DFT results

crystal  symmetry  case  theory  remark  result
HfV6P4  No. 187  neutral vacant vanadium site (Va_V) (11-fold site), supercell of 33 atoms  optB88-vdW  doubtful: the average over energy may be far from the value at the Fermi level itself, and can even change the other way  DOS near EF (about ±0.4 eV) 0.877 states/eV per atom
HfZr6C2N5  No. 44  O on the C site (O_C) (next to 2 Hf and 4 Zr), 1 out of 4  PBEsol  -  DOS near EF (about ±0.4 eV) 0.288 states/eV per atom
TiNi7  No. 225  Mn on the Ti site (Mn_Ti), 1 out of 4  HISS  doubtful: the cells may be in different spin or electronic states, so their differences needn't come from the stated change  DOS near EF (about ±0.4 eV) 0.201 states/eV per atom; spin polarization near the Fermi level -5.68 %; net spin magnetic moment per cell 21.31 μ_B
Pd3Ni3GeSi5  No. 99  -  r2SCAN+rVV10  -  DOS near EF (about ±0.4 eV) 0.284 states/eV per atom
In3S4  No. 141  Cd on the In site (Cd_In) (6-fold site), 1 out of 12  rev-vdW-DF2  -  DOS near EF (about ±0.4 eV) 0.274 states/eV per atom
Fe2Pd3Ni3  No. 47  neutral O at an interstitial site (O_i), supercell of 32 atoms  r2SCAN  -  DOS near EF (about ±0.4 eV) 0.664 states/eV per atom; spin polarization near the Fermi level -62.56 %; net spin magnetic moment per cell 40.19 μ_B; largest local spin magnetic moment μ_spin 3.411 μ_B
RuRhAlSi  No. 216  neutral Al on the Si site (Al_Si), supercell of 32 atoms  AM05  -  DOS near EF (about ±0.4 eV) 0.279 states/eV per atom
Ti3C2Si MAX phase  -  La on the Ti site (La_Ti) (6-fold site), La doping level: 16.7%  LDA  -  DOS near EF (about ±0.4 eV) 0.282 states/eV per atom
WAl12  No. 204  Pb on the Al site (Pb_Al), 1 out of 24  TM  -  DOS near EF (about ±0.4 eV) 0.320 states/eV per atom
Fe2Ni9Zn  No. 123  neutral vacant Ni site (Va_Ni) (site 1 of 4), supercell of 48 atoms  PBEsol  -  DOS near EF (about ±0.4 eV) 0.859 states/eV per atom; spin polarization near the Fermi level -43.77 %; net spin magnetic moment per cell 40.21 μ_B; largest local spin magnetic moment μ_spin 2.778 μ_B
ScZrNi4Al2  No. 187  -  mBEEF  -  DOS near EF (about ±0.4 eV) 0.628 states/eV per atom
Nb2WReSe8  No. 25  Bi on the Re site (Bi_Re), 1 out of 4  HSE06+D3(BJ)  doubtful: the cell isn't fully relaxed  DOS near EF (about ±0.4 eV) 0.204 states/eV per atom; spin polarization near the Fermi level -5.44 %; net spin magnetic moment per cell 3.37 μ_B; largest local spin magnetic moment μ_spin 0.602 μ_B
TaW3Mo4  Pmmm  V substituting for W (site 2 of 2), 1 in 12  r2SCAN+SOC  -  DOS near EF (about ±0.4 eV) 0.440 states/eV per atom
Y4CoNi2Ga  No. 25  -  WC  -  DOS near EF (about ±0.4 eV) 0.869 states/eV per atom
Ru2Al3  No. 139  Cr on the Ru site (Cr_Ru), 1 out of 10  HSE06  -  DOS near EF (about ±0.4 eV) 0.196 states/eV per atom; spin polarization near the Fermi level -8.02 %; net spin magnetic moment per cell 3.517 μ_B; largest local spin magnetic moment μ_spin 3.401 μ_B
Pd7Au  No. 225  -  HSEsol  -  DOS near EF (about ±0.4 eV) 1.138 states/eV per atom